MnNi5 (space group P-62m)
functional: PBEsol+DMFT
max. long-lived d moment (PM state): 3.391 Bohr magnetons
largest equal-time local magnetic moment of any d shell: 3.585 Bohr magnetons

Sr3Fe2O4Br2 (space group I4/mmm)
functional: PBEsol+DMFT
max. long-lived d moment (PM state): 3.815 Bohr magnetons
largest equal-time local magnetic moment of any d shell: 3.853 Bohr magnetons

MgV2O5 (space group Cmcm), +3.38% shear strain between [001] and [100]
functional: PBEsol+DMFT
max. long-lived d moment (PM state): 1.016 Bohr magnetons
largest equal-time local magnetic moment of any d shell: 1.593 Bohr magnetons

Pd4Mn (space group P-1, #2)
functional: PBEsol+DMFT
max. long-lived d moment (PM state): 4.141 Bohr magnetons
largest equal-time local magnetic moment of any d shell: 4.213 Bohr magnetons

TiMoS2Se2 (space group P3m1)
functional: PBEsol+DMFT
max. long-lived d moment (PM state): 0.050 Bohr magnetons
largest equal-time local magnetic moment of any d shell: 1.754 Bohr magnetons
effective mass enhancement: 1.097

CoPtPdNi5 (space group P4/mmm), -0.5% uniaxial strain along [110]
functional: PBEsol+DMFT
max. long-lived d moment (PM state): 1.557 Bohr magnetons
largest equal-time local magnetic moment of any d shell: 1.854 Bohr magnetons

CoMoTiMn (space group P4mm, #99)
functional: PBEsol+DMFT
max. long-lived d moment (PM state): 1.566 Bohr magnetons
largest equal-time local magnetic moment of any d shell: 2.454 Bohr magnetons
effective mass enhancement: 2.683

Co7Nb2 (space group C2/m, #12), at 10 GPa
functional: PBEsol+DMFT
max. long-lived d moment (PM state): 0.349 Bohr magnetons
largest equal-time local magnetic moment of any d shell: 1.740 Bohr magnetons
effective mass enhancement: 1.534

MnCo (space group P3m1, #156), +2.4% biaxial strain in the (10-10) plane
functional: PBEsol+DMFT
max. long-lived d moment (PM state): 0.672 Bohr magnetons
largest equal-time local magnetic moment of any d shell: 2.157 Bohr magnetons
effective mass enhancement: 1.770

CrAuTe2 (space group Cm, #8)
functional: PBEsol+DMFT
remark: not the ground state
max. long-lived d moment (PM state): 3.583 Bohr magnetons
largest equal-time local magnetic moment of any d shell: 3.770 Bohr magnetons

SnMnNa2Se4 (space group I-4, #82)
functional: PBEsol+DMFT
max. long-lived d moment (PM state): 4.739 Bohr magnetons
largest equal-time local magnetic moment of any d shell: 4.767 Bohr magnetons

CoLiNaS2 (space group Cm, #8)
functional: PBEsol+DMFT
max. long-lived d moment (PM state): 2.797 Bohr magnetons
largest equal-time local magnetic moment of any d shell: 2.838 Bohr magnetons

Mo9ScY2 (space group R-3m, #166)
functional: PBEsol+DMFT
max. long-lived d moment (PM state): 0.114 Bohr magnetons
largest equal-time local magnetic moment of any d shell: 1.799 Bohr magnetons
effective mass enhancement: 1.101

Co5NiGe3 (space group P6_3/mcm, #193), at 2 GPa
functional: PBEsol+DMFT
max. long-lived d moment (PM state): 0.354 Bohr magnetons
largest equal-time local magnetic moment of any d shell: 1.450 Bohr magnetons
effective mass enhancement: 1.599

FeSi-type SnRh, at 3 GPa
functional: PBEsol+DMFT
max. long-lived d moment (PM state): 0.038 Bohr magnetons
largest equal-time local magnetic moment of any d shell: 1.139 Bohr magnetons
effective mass enhancement: 1.093

CrRb2Cl2Br2 (space group I4/mmm, #139)
functional: PBEsol+DMFT
max. long-lived d moment (PM state): 3.935 Bohr magnetons
largest equal-time local magnetic moment of any d shell: 3.998 Bohr magnetons

NiFe3S6 (space group R-3, #148)
functional: PBEsol+DMFT
max. long-lived d moment (PM state): 0.809 Bohr magnetons
largest equal-time local magnetic moment of any d shell: 1.781 Bohr magnetons
effective mass enhancement: 1.730

Mn3AsCl2Br (space group Pm, #6), -1% biaxial strain in the (010) plane
functional: PBEsol+DMFT
max. long-lived d moment (PM state): 4.829 Bohr magnetons
largest equal-time local magnetic moment of any d shell: 4.847 Bohr magnetons

Cr2MnSiSe6 (space group R3, #146), +2% biaxial strain in the (0001) plane, other dimensions held
functional: PBEsol+DMFT
max. long-lived d moment (PM state): 4.394 Bohr magnetons
largest equal-time local magnetic moment of any d shell: 4.447 Bohr magnetons

MnCr3Se8 (space group R-3m, #166)
functional: PBEsol+DMFT
max. long-lived d moment (PM state): 3.061 Bohr magnetons
largest equal-time local magnetic moment of any d shell: 3.312 Bohr magnetons

Co2In2Cu (space group R3m)
functional: PBEsol+DMFT
max. long-lived d moment (PM state): 1.185 Bohr magnetons
largest equal-time local magnetic moment of any d shell: 1.682 Bohr magnetons
effective mass enhancement: 3.106

GaMn3 (space group P6_3/mmc, #194), at 2 GPa
functional: PBEsol+DMFT
remark: not the ground state
max. long-lived d moment (PM state): 1.417 Bohr magnetons
largest equal-time local magnetic moment of any d shell: 2.389 Bohr magnetons
effective mass enhancement: 3.221

Mo2PrSi2C (space group P4/mmm, #123)
functional: PBEsol+DMFT
max. long-lived d moment (PM state): 0.134 Bohr magnetons
largest equal-time local magnetic moment of any d shell: 1.723 Bohr magnetons
effective mass enhancement: 1.103

Ni5Mg (space group P-62m, #189)
functional: PBEsol+DMFT
max. long-lived d moment (PM state): 0.256 Bohr magnetons
largest equal-time local magnetic moment of any d shell: 1.004 Bohr magnetons
effective mass enhancement: 2.098

Pd5Co (space group P-6m2, #187)
functional: PBEsol+DMFT
max. long-lived d moment (PM state): 1.851 Bohr magnetons
largest equal-time local magnetic moment of any d shell: 2.033 Bohr magnetons

Cr3Fe2Ni2 (space group Imm2), at 15 GPa
functional: PBEsol+DMFT
max. long-lived d moment (PM state): 0.740 Bohr magnetons
largest equal-time local magnetic moment of any d shell: 1.988 Bohr magnetons
effective mass enhancement: 1.546

RuLa3Si (space group Pm-3m, #221)
functional: PBEsol+DMFT
max. long-lived d moment (PM state): 0.025 Bohr magnetons
largest equal-time local magnetic moment of any d shell: 1.427 Bohr magnetons
effective mass enhancement: 1.011

Ni2OCl2 (space group I41/amd)
functional: PBEsol+DMFT
max. long-lived d moment (PM state): 1.829 Bohr magnetons
largest equal-time local magnetic moment of any d shell: 1.874 Bohr magnetons

cubic perovskite NbCaO3
functional: PBEsol+DMFT
max. long-lived d moment (PM state): 0.148 Bohr magnetons
largest equal-time local magnetic moment of any d shell: 1.489 Bohr magnetons
effective mass enhancement: 1.190

GaCu2Mn (space group P4/mmm, #123)
functional: PBEsol+DMFT
remark: not the ground state
max. long-lived d moment (PM state): 3.173 Bohr magnetons
largest equal-time local magnetic moment of any d shell: 3.386 Bohr magnetons

Rh7Ag (space group R-3m, #166)
functional: PBEsol+DMFT
max. long-lived d moment (PM state): 0.168 Bohr magnetons
largest equal-time local magnetic moment of any d shell: 1.327 Bohr magnetons
effective mass enhancement: 1.239

Fe4Co3PdB4 (space group Amm2), +3.6% shear strain between [100] and [010]
functional: PBEsol+DMFT
max. long-lived d moment (PM state): 1.033 Bohr magnetons
largest equal-time local magnetic moment of any d shell: 1.999 Bohr magnetons
effective mass enhancement: 2.067